Relaxed structures from a DFT study of Mo substituting for Al at the coincidence interface of RuAl(110) with Ta-terminated WC-type TaN(0001)

They can include metastable forms and reference structures, such as a clean host or a free molecule. Learned potentials proposed many of the starting structures, and made any amorphous part.

A periodic cell (Al71MoN60Ru72Ta80), relaxed in r2SCAN with the first 64 atoms held:
284
Lattice="5.9655 8.4365 0 -11.931 8.4365 0 0.6049 -0.4314 24.0188" pbc="T T T"
Ru -0.198 3.877 0.05
Ru 2.674 3.873 0.046
Ru -9.371 7.977 0.029
Ru 2.785 8.096 0.05
Ru 5.657 8.091 0.046
Ru -6.388 12.195 0.029
Ru -3.021 3.96 0.136
Ru -6.536 7.944 0.085
Ru -0.039 8.178 0.136
Ru -3.553 12.163 0.085
Al -7.869 5.762 0.229
Al -4.887 9.981 0.229
Al 1.196 1.733 0.281
Al -4.742 5.963 0.293
Al 4.179 5.951 0.281
Al -1.648 6.105 0.28
Al -1.759 10.181 0.293
Al 1.334 10.323 0.28
Al -1.744 1.773 0.514
Al 1.239 5.992 0.514
Al -7.832 10.123 0.498
Al -4.849 14.341 0.498
N -7.121 5.087 20.329
N -4.138 9.305 20.329
N 0.288 2.91 20.411
N 2.993 4.179 20.408
N -2.124 4.574 20.388
N 0.577 5.854 20.417
N -4.454 6.329 20.361
N -9.497 6.762 20.38
N 3.271 7.128 20.411
N -1.829 7.568 20.38
N -6.803 8.029 20.374
N 5.976 8.397 20.408
N 0.858 8.792 20.388
N -9.223 9.69 20.395
N 3.56 10.072 20.417
N -1.472 10.547 20.361
N -6.514 10.981 20.38
N 1.154 11.786 20.38
N -3.82 12.247 20.374
N -6.24 13.908 20.395
Ta -5.48 4.962 21.841
Ta -7.744 6.663 21.811
Ta -5.074 7.925 21.828
Ta -2.498 9.18 21.841
Ta -4.761 10.881 21.811
Ta -2.091 12.143 21.828
Ta -0.699 1.495 21.908
Ta 2.005 2.802 21.868
Ta -3.192 3.158 21.86
Ta -0.463 4.375 21.855
Ta 2.284 5.713 21.908
Ta -2.798 6.119 21.855
Ta 4.987 7.02 21.868
Ta -0.21 7.376 21.86
Ta -10.173 8.265 21.854
Ta 2.52 8.593 21.855
Ta -7.499 9.578 21.879
Ta 0.185 10.337 21.855
Ta -7.19 12.484 21.854
Ta -4.517 13.796 21.879
Ru -2.602 7.623 24.012
Ru 0.381 11.841 24.012
Al -4.74 3.881 2.287
Ru -6.281 5.934 2.283
Ru -3.243 5.971 2.32
Al -10.756 8.016 2.336
Al -4.775 8.023 2.27
Al -1.756 8.098 2.286
Ru -6.263 10.116 2.33
Ru -3.293 10.151 2.271
Ru -0.26 10.191 2.319
Al -7.773 12.235 2.339
Al -1.792 12.243 2.268
Ru -3.28 14.337 2.336
Ru -0.252 1.736 2.4
Al -1.722 3.862 2.388
Al 1.208 3.876 2.355
Ru -0.289 5.988 2.384
Ru 2.738 5.953 2.411
Al -7.815 8.03 2.369
Al 1.262 8.079 2.389
Al 4.191 8.093 2.354
Ru -9.309 10.162 2.384
Ru 2.693 10.206 2.385
Al -4.833 12.249 2.361
Ru -6.326 14.377 2.39
Al -7.748 5.932 4.448
Al -4.772 5.941 4.433
Ru -6.25 8.044 4.422
Ru -3.267 8.044 4.407
Ru -9.265 8.051 4.445
Ru -0.286 8.067 4.45
Al -7.754 10.147 4.44
Al -4.735 10.146 4.409
Al -1.787 10.157 4.432
Ru -6.273 12.249 4.44
Ru -3.265 12.257 4.408
Ru -0.29 12.267 4.41
Al -1.778 1.742 4.511
Al 1.161 1.734 4.503
Ru -3.272 3.848 4.45
Ru 2.684 3.828 4.464
Ru -0.294 3.859 4.476
Al 4.171 5.949 4.537
Al -1.782 5.957 4.5
Al 1.207 5.958 4.511
Ru 2.693 8.073 4.48
Ru 5.668 8.052 4.457
Al 1.2 10.176 4.503
Al -4.77 14.365 4.463
Al -4.768 3.821 6.549
Al -7.753 8.025 6.488
Al -4.754 8.025 6.52
Al -1.788 8.044 6.548
Al -10.738 8.056 6.549
Ru -3.295 10.141 6.55
Ru -6.249 10.15 6.546
Al -7.745 12.306 6.535
Al -4.757 12.269 6.488
Al -1.79 12.255 6.529
Ru -0.292 1.742 6.615
Al -1.786 3.843 6.603
Al 1.183 3.858 6.563
Ru -6.264 5.927 6.561
Ru -3.281 5.929 6.584
Ru -0.292 5.959 6.623
Ru 2.677 5.96 6.625
Al 1.191 8.067 6.602
Al 4.183 8.064 6.57
Ru -9.232 10.177 6.569
Ru -0.304 10.153 6.585
Ru 2.696 10.172 6.624
Ru -6.239 14.383 6.585
Ru -3.275 14.374 6.569
Al -4.815 5.882 8.647
Ru -9.202 8.048 8.646
Ru -6.299 8.028 8.633
Al -1.857 10.133 8.643
Mo -7.721 10.156 8.591
Ru -6.215 12.261 8.634
Ru -3.343 12.258 8.63
Al 1.239 1.744 8.668
Ru -3.297 3.816 8.743
Ru -0.259 3.868 8.726
Ru 2.69 3.869 8.668
Al -7.763 5.893 8.674
Al -1.796 5.91 8.747
Al 4.241 5.969 8.661
Ru -3.284 7.994 8.671
Ru -0.328 8.052 8.744
Ru 2.716 8.086 8.725
Ru 5.681 8.081 8.675
Al -4.756 10.115 8.68
Al 1.183 10.13 8.747
Ru -0.301 12.214 8.67
Al -4.755 14.401 8.691
Al -1.76 1.764 8.76
Al 1.202 6.005 8.764
Al -4.822 7.996 10.528
Al -1.862 12.228 10.514
Al -7.721 12.307 10.547
Al -10.712 8.081 10.551
Al -1.762 3.851 10.742
Al 1.212 8.077 10.744
Al -4.889 3.644 10.787
Al 1.321 3.992 10.774
Al -1.907 7.865 10.789
Al -7.739 8.052 10.756
Al 4.309 8.206 10.768
Al -4.753 12.272 10.751
Ru -0.041 1.847 10.92
Ru -3.547 5.824 10.934
Ru 2.932 6.065 10.908
Ru -0.579 10.054 10.933
Ru -6.382 5.858 10.983
Ru -0.234 5.943 11.045
Ru -3.408 10.078 10.995
Ru -9.159 10.184 10.969
Ru -6.267 10.188 10.966
Ru 2.756 10.16 11.043
Ru -6.172 14.395 10.989
Ru -3.286 14.417 10.975
Ta -0.803 1.469 13.214
Ta 1.928 2.695 13.213
Ta -3.091 3.264 13.211
Ta -0.411 4.424 13.207
Ta -5.355 4.971 13.222
Ta 2.181 5.688 13.211
Ta -2.684 6.225 13.211
Ta -7.785 6.586 13.183
Ta 4.906 6.911 13.21
Ta -0.109 7.483 13.212
Ta -5.109 7.897 13.154
Ta -10.244 8.255 13.16
Ta 2.57 8.642 13.207
Ta -2.372 9.189 13.224
Ta -7.54 9.562 13.181
Ta 0.298 10.442 13.208
Ta -4.801 10.807 13.191
Ta -2.126 12.114 13.15
Ta -7.258 12.469 13.157
Ta -4.559 13.781 13.177
N -7.107 5.08 14.649
N -6.834 8.015 14.64
N -9.254 9.668 14.649
N -6.548 10.94 14.642
N -3.851 12.233 14.64
N -6.272 13.887 14.649
N -3.566 15.157 14.64
N 0.261 2.883 14.681
N -4.734 3.39 14.71
N 2.964 4.171 14.654
N -2.068 4.629 14.692
N 0.556 5.87 14.684
N -4.414 6.34 14.657
N 3.244 7.1 14.68
N -1.751 7.609 14.712
N 5.947 8.388 14.654
N 0.915 8.847 14.692
N -4.125 9.299 14.651
N 3.539 10.088 14.685
N -1.431 10.558 14.656
Ta -0.706 1.502 16.1
Ta 1.981 2.776 16.089
Ta -3.071 3.216 16.102
Ta -0.399 4.461 16.101
Ta -5.443 4.926 16.087
Ta 2.277 5.72 16.099
Ta -2.761 6.183 16.095
Ta -7.836 6.609 16.066
Ta 4.964 6.994 16.088
Ta -0.088 7.434 16.103
Ta -5.143 7.881 16.057
Ta -10.242 8.265 16.065
Ta 2.584 8.68 16.102
Ta -2.46 9.145 16.088
Ta -7.547 9.546 16.071
Ta 0.222 10.401 16.094
Ta -4.853 10.828 16.068
Ta -2.16 12.1 16.056
Ta -7.26 12.484 16.065
Ta -4.564 13.765 16.071
N 0.295 2.91 17.542
N 2.986 4.186 17.534
N -2.084 4.613 17.538
N -7.141 5.062 17.505
N 0.597 5.867 17.544
N -4.457 6.33 17.516
N -9.534 6.738 17.512
N 3.277 7.129 17.542
N -1.779 7.579 17.532
N -6.838 8.018 17.507
N 5.968 8.404 17.534
N 0.899 8.831 17.538
N -4.158 9.28 17.505
N -9.236 9.677 17.523
N 3.58 10.086 17.544
N -1.474 10.548 17.515
N -6.552 10.956 17.512
N 1.204 11.797 17.532
N -3.855 12.237 17.507
N -6.254 13.895 17.522
Ta -7.831 6.616 18.94
Ta -5.145 7.881 18.943
Ta -4.848 10.835 18.941
Ta -2.162 12.1 18.943
Ta -0.701 1.505 18.997
Ta 1.992 2.782 18.977
Ta -3.088 3.194 18.978
Ta -0.405 4.46 18.983
Ta -5.451 4.919 18.954
Ta 2.282 5.724 18.997
Ta -2.779 6.162 18.967
Ta 4.975 7 18.976
Ta -0.105 7.413 18.978
Ta -10.228 8.283 18.965
Ta 2.578 8.678 18.983
Ta -2.468 9.137 18.954
Ta -7.534 9.562 18.969
Ta 0.203 10.381 18.967
Ta -7.246 12.502 18.965
Ta -4.552 13.78 18.968

A periodic cell (Al71MoN60Ru72Ta80), relaxed in r2SCAN with the first 64 atoms held:
284
Lattice="5.9655 8.4365 0 -11.931 8.4365 0 0.6049 -0.4314 24.0188" pbc="T T T"
Ru -0.198 3.877 0.05
Ru 2.674 3.873 0.046
Ru -9.371 7.977 0.029
Ru 2.785 8.096 0.05
Ru 5.657 8.091 0.046
Ru -6.388 12.195 0.029
Ru -3.021 3.96 0.136
Ru -6.536 7.944 0.085
Ru -0.039 8.178 0.136
Ru -3.553 12.163 0.085
Al -7.869 5.762 0.229
Al -4.887 9.981 0.229
Al 1.196 1.733 0.281
Al -4.742 5.963 0.293
Al 4.179 5.951 0.281
Al -1.648 6.105 0.28
Al -1.759 10.181 0.293
Al 1.334 10.323 0.28
Al -1.744 1.773 0.514
Al 1.239 5.992 0.514
Al -7.832 10.123 0.498
Al -4.849 14.341 0.498
N -7.121 5.087 20.329
N -4.138 9.305 20.329
N 0.288 2.91 20.411
N 2.993 4.179 20.408
N -2.124 4.574 20.388
N 0.577 5.854 20.417
N -4.454 6.329 20.361
N -9.497 6.762 20.38
N 3.271 7.128 20.411
N -1.829 7.568 20.38
N -6.803 8.029 20.374
N 5.976 8.397 20.408
N 0.858 8.792 20.388
N -9.223 9.69 20.395
N 3.56 10.072 20.417
N -1.472 10.547 20.361
N -6.514 10.981 20.38
N 1.154 11.786 20.38
N -3.82 12.247 20.374
N -6.24 13.908 20.395
Ta -5.48 4.962 21.841
Ta -7.744 6.663 21.811
Ta -5.074 7.925 21.828
Ta -2.498 9.18 21.841
Ta -4.761 10.881 21.811
Ta -2.091 12.143 21.828
Ta -0.699 1.495 21.908
Ta 2.005 2.802 21.868
Ta -3.192 3.158 21.86
Ta -0.463 4.375 21.855
Ta 2.284 5.713 21.908
Ta -2.798 6.119 21.855
Ta 4.987 7.02 21.868
Ta -0.21 7.376 21.86
Ta -10.173 8.265 21.854
Ta 2.52 8.593 21.855
Ta -7.499 9.578 21.879
Ta 0.185 10.337 21.855
Ta -7.19 12.484 21.854
Ta -4.517 13.796 21.879
Ru -2.602 7.623 24.012
Ru 0.381 11.841 24.012
Al -4.737 3.883 2.287
Ru -6.28 5.933 2.28
Ru -3.239 5.974 2.317
Al -10.752 8.018 2.332
Al -4.774 8.024 2.265
Al -1.75 8.102 2.281
Ru -6.261 10.119 2.333
Ru -3.296 10.152 2.28
Ru -0.256 10.193 2.318
Al -7.77 12.236 2.333
Al -1.79 12.242 2.267
Ru -3.278 14.335 2.333
Ru -0.243 1.739 2.408
Al -1.716 3.863 2.388
Al 1.214 3.88 2.356
Ru -0.285 5.99 2.384
Ru 2.741 5.958 2.409
Al -7.814 8.031 2.36
Al 1.267 8.082 2.387
Al 4.192 8.097 2.35
Ru -9.306 10.165 2.389
Ru 2.696 10.209 2.385
Al -4.831 12.25 2.363
Ru -6.324 14.383 2.389
Ru -3.264 3.854 4.449
Al -7.744 5.935 4.446
Al -4.761 5.947 4.427
Ru -9.257 8.047 4.43
Ru -6.247 8.04 4.404
Ru -3.259 8.056 4.398
Ru -0.28 8.073 4.448
Ru 5.673 8.063 4.45
Al -4.76 10.153 4.444
Al -1.777 10.167 4.43
Ru -6.274 12.263 4.436
Ru -3.264 12.261 4.411
Ru -0.282 12.274 4.409
Al -1.772 1.749 4.51
Al 1.195 1.74 4.534
Ru 2.696 3.842 4.459
Ru -0.282 3.861 4.479
Al -1.775 5.963 4.498
Al 1.213 5.965 4.511
Al 4.177 5.956 4.537
Ru 2.699 8.08 4.478
Al -7.747 10.151 4.462
Al 1.206 10.182 4.501
Al -4.767 14.37 4.459
Al -4.762 3.829 6.548
Al -7.744 8.048 6.479
Al -4.74 8.045 6.493
Al -1.776 8.047 6.543
Al -10.734 8.07 6.527
Ru -3.27 10.153 6.548
Al -4.763 12.266 6.491
Al -1.775 12.262 6.525
Ru -0.295 1.752 6.616
Al -1.781 3.853 6.601
Al 1.208 3.853 6.568
Ru -6.255 5.938 6.551
Ru -3.272 5.937 6.58
Ru -0.28 5.96 6.623
Ru 2.689 5.968 6.621
Al 1.203 8.071 6.602
Al 4.189 8.072 6.566
Ru -9.216 10.171 6.582
Ru -6.249 10.15 6.563
Ru -0.293 10.159 6.587
Ru 2.702 10.179 6.623
Al -7.735 12.289 6.554
Ru -6.233 14.393 6.58
Ru -3.271 14.38 6.561
Al -4.816 5.911 8.63
Ru -6.3 8.048 8.613
Ru -9.174 8.057 8.627
Al -1.844 10.138 8.642
Ru -6.196 12.276 8.641
Ru -3.322 12.267 8.625
Al 1.265 1.76 8.652
Ru -3.291 3.827 8.74
Ru -0.259 3.873 8.728
Ru 2.698 3.881 8.677
Al -7.751 5.89 8.651
Al -1.792 5.919 8.743
Al 4.256 5.972 8.661
Ru -3.279 8.008 8.66
Ru -0.315 8.05 8.736
Ru 2.731 8.09 8.726
Ru 5.698 8.096 8.666
Al -4.761 10.137 8.66
Al 1.195 10.132 8.744
Al -7.723 10.219 8.667
Ru -0.282 12.225 8.679
Al -4.742 14.412 8.675
Al -1.75 1.773 8.76
Al 1.225 5.998 8.761
Al -4.812 8.02 10.517
Al -10.68 8.1 10.53
Al -1.849 12.22 10.513
Al -7.702 12.331 10.531
Al -1.762 3.863 10.745
Al 1.221 8.079 10.738
Al -4.738 12.284 10.742
Al -4.855 3.626 10.79
Al 1.329 4.02 10.776
Al -1.899 7.871 10.778
Mo -7.695 8.058 10.757
Al 4.338 8.214 10.764
Ru -0.016 1.864 10.919
Ru -3.559 5.836 10.922
Ru 2.956 6.084 10.921
Ru -0.565 10.05 10.928
Ru -6.375 5.852 10.969
Ru -0.229 5.955 11.039
Ru -3.398 10.089 10.982
Ru -9.13 10.191 10.97
Ru -6.266 10.212 10.958
Ru 2.775 10.154 11.043
Ru -6.138 14.421 10.99
Ru -3.26 14.422 10.961
Ta -5.129 7.89 13.148
Ta -2.139 12.119 13.145
Ta -0.806 1.468 13.208
Ta 1.928 2.69 13.212
Ta -3.093 3.269 13.211
Ta -0.413 4.421 13.207
Ta -5.376 4.973 13.222
Ta 2.177 5.684 13.21
Ta -2.688 6.226 13.199
Ta -7.8 6.602 13.214
Ta 4.903 6.908 13.209
Ta -0.11 7.483 13.209
Ta -10.253 8.253 13.154
Ta 2.57 8.642 13.204
Ta -2.381 9.187 13.216
Ta -7.549 9.545 13.21
Ta 0.292 10.447 13.207
Ta -4.82 10.798 13.181
Ta -7.264 12.464 13.151
Ta -4.556 13.777 13.184
N -6.849 8.012 14.65
N -4.134 9.29 14.648
N -6.547 10.941 14.646
N -3.857 12.231 14.638
N -6.276 13.886 14.648
N -3.571 15.156 14.649
N 0.257 2.882 14.678
N -4.738 3.389 14.709
N 2.96 4.167 14.652
N -2.071 4.628 14.69
N -7.11 5.074 14.655
N 0.554 5.869 14.683
N -4.422 6.343 14.654
N 3.241 7.1 14.678
N -1.756 7.608 14.705
N 5.942 8.386 14.652
N 0.911 8.848 14.688
N -9.257 9.667 14.659
N 3.537 10.088 14.682
N -1.439 10.556 14.652
Ta -0.709 1.502 16.098
Ta 1.978 2.775 16.09
Ta -3.073 3.216 16.101
Ta -0.402 4.461 16.1
Ta -5.445 4.925 16.087
Ta 2.274 5.719 16.098
Ta -2.764 6.182 16.091
Ta -7.84 6.606 16.076
Ta 4.96 6.993 16.088
Ta -0.091 7.434 16.099
Ta -5.145 7.879 16.058
Ta -10.247 8.265 16.068
Ta 2.581 8.679 16.099
Ta -2.464 9.143 16.084
Ta -7.55 9.546 16.081
Ta 0.218 10.4 16.092
Ta -4.855 10.825 16.066
Ta -2.164 12.098 16.055
Ta -7.263 12.483 16.065
Ta -4.568 13.763 16.073
N 0.292 2.91 17.541
N 2.983 4.185 17.534
N -2.086 4.613 17.537
N -7.142 5.059 17.507
N 0.595 5.867 17.542
N -4.458 6.329 17.516
N 3.275 7.128 17.541
N -1.781 7.578 17.53
N -6.84 8.017 17.512
N 5.965 8.403 17.534
N 0.897 8.831 17.536
N -4.16 9.278 17.505
N -9.24 9.677 17.526
N 3.578 10.085 17.542
N -1.477 10.547 17.514
N -6.553 10.957 17.514
N 1.202 11.797 17.531
N -3.858 12.235 17.507
N -6.257 13.894 17.522
N -3.573 15.174 17.515
Ta -7.832 6.615 18.943
Ta -5.145 7.88 18.944
Ta -4.849 10.834 18.941
Ta -2.163 12.098 18.943
Ta -0.703 1.506 18.996
Ta 1.99 2.782 18.977
Ta -3.089 3.194 18.977
Ta -0.406 4.46 18.982
Ta -5.452 4.918 18.954
Ta 2.28 5.724 18.996
Ta -2.78 6.162 18.965
Ta 4.973 7 18.976
Ta -0.107 7.412 18.976
Ta -10.23 8.283 18.966
Ta 2.576 8.678 18.982
Ta -2.469 9.137 18.953
Ta -7.536 9.562 18.971
Ta 0.202 10.38 18.966
Ta -7.247 12.502 18.965
Ta -4.553 13.779 18.969

A periodic cell (Al71MoN60Ru72Ta80), relaxed in r2SCAN with the first 64 atoms held:
284
Lattice="5.9655 8.4365 0 -11.931 8.4365 0 0.6049 -0.4314 24.0188" pbc="T T T"
Ru -0.198 3.877 0.05
Ru 2.674 3.873 0.046
Ru -9.371 7.977 0.029
Ru 2.785 8.096 0.05
Ru 5.657 8.091 0.046
Ru -6.388 12.195 0.029
Ru -3.021 3.96 0.136
Ru -6.536 7.944 0.085
Ru -0.039 8.178 0.136
Ru -3.553 12.163 0.085
Al -7.869 5.762 0.229
Al -4.887 9.981 0.229
Al 1.196 1.733 0.281
Al -4.742 5.963 0.293
Al 4.179 5.951 0.281
Al -1.648 6.105 0.28
Al -1.759 10.181 0.293
Al 1.334 10.323 0.28
Al -1.744 1.773 0.514
Al 1.239 5.992 0.514
Al -7.832 10.123 0.498
Al -4.849 14.341 0.498
N -7.121 5.087 20.329
N -4.138 9.305 20.329
N 0.288 2.91 20.411
N 2.993 4.179 20.408
N -2.124 4.574 20.388
N 0.577 5.854 20.417
N -4.454 6.329 20.361
N -9.497 6.762 20.38
N 3.271 7.128 20.411
N -1.829 7.568 20.38
N -6.803 8.029 20.374
N 5.976 8.397 20.408
N 0.858 8.792 20.388
N -9.223 9.69 20.395
N 3.56 10.072 20.417
N -1.472 10.547 20.361
N -6.514 10.981 20.38
N 1.154 11.786 20.38
N -3.82 12.247 20.374
N -6.24 13.908 20.395
Ta -5.48 4.962 21.841
Ta -7.744 6.663 21.811
Ta -5.074 7.925 21.828
Ta -2.498 9.18 21.841
Ta -4.761 10.881 21.811
Ta -2.091 12.143 21.828
Ta -0.699 1.495 21.908
Ta 2.005 2.802 21.868
Ta -3.192 3.158 21.86
Ta -0.463 4.375 21.855
Ta 2.284 5.713 21.908
Ta -2.798 6.119 21.855
Ta 4.987 7.02 21.868
Ta -0.21 7.376 21.86
Ta -10.173 8.265 21.854
Ta 2.52 8.593 21.855
Ta -7.499 9.578 21.879
Ta 0.185 10.337 21.855
Ta -7.19 12.484 21.854
Ta -4.517 13.796 21.879
Ru -2.602 7.623 24.012
Ru 0.381 11.841 24.012
Al -4.74 3.881 2.295
Ru -6.282 5.933 2.276
Ru -3.242 5.973 2.312
Al -10.757 8.018 2.332
Al -4.775 8.023 2.275
Al -1.756 8.1 2.289
Ru -6.265 10.114 2.336
Ru -3.3 10.149 2.282
Ru -0.259 10.194 2.319
Al -7.774 12.235 2.333
Al -1.794 12.241 2.268
Ru -3.286 14.335 2.328
Ru -0.243 1.738 2.409
Al -1.717 3.863 2.387
Al 1.214 3.879 2.353
Ru -0.282 5.99 2.377
Ru 2.74 5.959 2.41
Al -7.817 8.03 2.361
Al 1.265 8.084 2.388
Al 4.194 8.098 2.355
Ru -9.308 10.164 2.39
Ru 2.696 10.209 2.385
Al -4.837 12.245 2.358
Ru -6.325 14.381 2.391
Al -7.776 5.932 4.414
Al -4.767 5.943 4.409
Ru -9.264 8.047 4.432
Ru -6.256 8.026 4.419
Ru -3.267 8.043 4.418
Ru -0.281 8.075 4.449
Al -4.768 10.146 4.446
Al -1.785 10.161 4.432
Ru -6.279 12.263 4.436
Ru -3.276 12.252 4.405
Ru -0.295 12.282 4.418
Al -1.777 1.747 4.512
Al 1.193 1.738 4.536
Ru 2.695 3.842 4.459
Ru -3.262 3.861 4.455
Ru -0.281 3.856 4.473
Al -1.755 5.963 4.467
Al 1.208 5.963 4.514
Al 4.175 5.957 4.54
Ru 2.696 8.077 4.48
Ru 5.674 8.06 4.458
Al -7.75 10.147 4.462
Al 1.202 10.183 4.5
Al -4.769 14.368 4.464
Al -4.765 3.797 6.523
Al -7.761 8.055 6.486
Al -4.768 8.059 6.513
Al -1.776 8.052 6.546
Al -1.807 12.247 6.516
Al -4.766 12.264 6.493
Ru -0.293 1.745 6.616
Al -1.77 3.84 6.592
Al 1.197 3.857 6.567
Ru -6.272 5.924 6.551
Ru -3.279 5.932 6.58
Ru -0.3 5.96 6.622
Ru 2.684 5.969 6.621
Al -10.719 8.065 6.553
Al 1.193 8.069 6.604
Al 4.186 8.07 6.569
Ru -6.262 10.149 6.569
Ru -3.284 10.142 6.556
Ru -9.222 10.18 6.58
Ru -0.301 10.162 6.594
Ru 2.701 10.177 6.631
Al -7.74 12.288 6.554
Ru -6.234 14.393 6.582
Ru -3.262 14.372 6.561
Mo -4.823 5.89 8.575
Ru -6.316 8.044 8.628
Ru -9.179 8.059 8.632
Ru -6.204 12.275 8.634
Ru -3.328 12.259 8.631
Al 1.266 1.749 8.661
Ru -3.299 3.824 8.736
Ru -0.272 3.865 8.727
Ru 2.69 3.882 8.671
Al -7.787 5.908 8.688
Al 4.249 5.968 8.664
Ru -3.286 8.008 8.672
Ru -0.327 8.053 8.742
Ru 2.717 8.084 8.728
Ru 5.686 8.086 8.671
Al -4.783 10.133 8.673
Al -1.86 10.132 8.651
Al 1.186 10.125 8.75
Al -7.741 10.218 8.688
Ru -0.307 12.222 8.662
Al -4.743 14.413 8.685
Al -1.741 1.748 8.761
Al -1.78 5.919 8.758
Al 1.215 5.994 8.76
Al -4.842 8.014 10.529
Al -10.682 8.097 10.529
Al -1.864 12.232 10.524
Al -7.708 12.321 10.531
Al -1.758 3.85 10.749
Al 1.212 8.08 10.743
Al -4.759 12.274 10.746
Al -4.881 3.658 10.792
Al 1.332 3.998 10.768
Al -1.889 7.877 10.794
Al -7.752 8.061 10.752
Al 4.321 8.212 10.769
Ru -0.037 1.851 10.915
Ru -3.524 5.836 10.932
Ru 2.941 6.077 10.916
Ru -0.567 10.068 10.929
Ru -6.374 5.872 10.973
Ru -0.232 5.946 11.044
Ru -3.399 10.077 10.985
Ru -9.145 10.203 10.992
Ru -6.269 10.194 10.979
Ru 2.757 10.163 11.036
Ru -6.156 14.417 10.993
Ru -3.279 14.412 10.985
Ta -0.806 1.469 13.21
Ta 1.92 2.694 13.21
Ta -3.091 3.272 13.211
Ta -0.412 4.428 13.208
Ta -5.355 4.972 13.226
Ta 2.18 5.686 13.212
Ta -2.683 6.232 13.229
Ta -7.792 6.584 13.187
Ta 4.903 6.91 13.21
Ta -0.108 7.485 13.213
Ta -5.108 7.887 13.154
Ta -10.248 8.254 13.152
Ta 2.569 8.643 13.205
Ta -2.373 9.191 13.224
Ta -7.545 9.561 13.178
Ta 0.3 10.445 13.211
Ta -4.803 10.803 13.183
Ta -2.129 12.114 13.156
Ta -7.264 12.47 13.153
Ta -4.561 13.778 13.179
N -6.835 8.013 14.639
N -9.257 9.668 14.648
N -6.55 10.938 14.639
N -3.852 12.231 14.64
N -6.274 13.885 14.649
N -3.567 15.158 14.639
N 0.259 2.883 14.68
N -4.735 3.392 14.712
N 2.963 4.169 14.653
N -2.069 4.63 14.696
N -7.109 5.08 14.652
N 0.556 5.87 14.686
N -4.414 6.341 14.662
N 3.243 7.101 14.68
N -1.751 7.611 14.715
N 5.944 8.388 14.652
N 0.915 8.848 14.694
N -4.126 9.299 14.65
N 3.538 10.089 14.684
N -1.431 10.559 14.657
Ta -0.707 1.502 16.099
Ta 1.98 2.775 16.088
Ta -3.071 3.216 16.103
Ta -0.399 4.461 16.102
Ta -5.444 4.926 16.089
Ta 2.276 5.72 16.099
Ta -2.761 6.184 16.099
Ta -7.837 6.609 16.067
Ta 4.963 6.993 16.088
Ta -0.087 7.435 16.104
Ta -5.145 7.882 16.058
Ta -10.244 8.265 16.064
Ta 2.583 8.68 16.101
Ta -2.461 9.146 16.089
Ta -7.548 9.546 16.07
Ta 0.222 10.402 16.096
Ta -4.854 10.827 16.066
Ta -2.161 12.1 16.057
Ta -7.261 12.483 16.064
Ta -4.566 13.764 16.071
N 0.294 2.91 17.542
N 2.985 4.185 17.533
N -2.084 4.612 17.54
N -7.142 5.062 17.506
N 0.597 5.867 17.544
N -4.458 6.33 17.518
N 3.277 7.129 17.542
N -1.779 7.58 17.534
N -6.839 8.018 17.507
N 5.968 8.404 17.533
N 0.899 8.831 17.539
N -4.159 9.28 17.505
N -9.237 9.677 17.522
N 3.58 10.086 17.543
N -1.474 10.548 17.516
N -6.553 10.956 17.511
N 1.203 11.798 17.533
N -3.856 12.236 17.506
N -6.255 13.895 17.522
N -3.57 15.175 17.511
Ta -7.832 6.616 18.94
Ta -5.145 7.881 18.944
Ta -4.849 10.835 18.94
Ta -2.162 12.1 18.943
Ta -0.701 1.505 18.996
Ta 1.992 2.781 18.976
Ta -3.088 3.194 18.978
Ta -0.405 4.459 18.983
Ta -5.451 4.919 18.955
Ta 2.282 5.724 18.997
Ta -2.78 6.162 18.968
Ta 4.974 7 18.976
Ta -0.105 7.413 18.978
Ta -10.229 8.283 18.964
Ta 2.577 8.678 18.983
Ta -2.468 9.138 18.955
Ta -7.535 9.562 18.968
Ta 0.203 10.381 18.967
Ta -7.246 12.501 18.964
Ta -4.552 13.78 18.968
